Calculated properties

We ran DFT-PBE on alpha-quartz GeO2 (remark: doubtful: it includes the strain energy of another functional's geometry) and found that its E_form is -1.55 eV atom⁻¹. Experiment gives GeO2 (P3221) a formation enthalpy of -132.58 kcal/mol (hexagonal, 298 K, fluorine bomb calorimetry).
When Sr2LaTaO6 in P4/mmm is calculated with DFT-PBE, the E_form is -2.77 eV atom⁻¹.
When Sn3P4 in P6_3/m, #176 is calculated with DFT-PBE, the E_form is 0.24 eV atom⁻¹.
When Ni2Al in P-3m1, #164 is calculated with r²SCAN+rVV10 (remark: doubtful: it includes the strain energy of another functional's geometry), the E_form is -0.48 eV atom⁻¹.